Simulation summary

| crystal | case | theory | remark | stable charge across the gap of In0.5Ga0.5As [e] |
|---|---|---|---|---|
| V_O–F pair near the Al₂O₃/In₀.₅Ga₀.₅As(110) heterointerface | 0.3 Å into the amorphous Al2O3 from interface 1, the upper (110) face of In0.5Ga0.5As against Al2O3 | TASK | one site in one model; shallow levels aren't counted | 1 |